DFT results

Task: estimate the SG4 result for BaGe3 (space group I4/mmm).
Answer: density of electronic states g(E) within roughly 0.4 eV on either side of the Fermi level 0.404 states/eV per atom

Q: What does vdW-DF2 give for Ni3PtPdGeSi3 (space group Pm)?
A: The atomic volume is 14.6 Å^3/atom.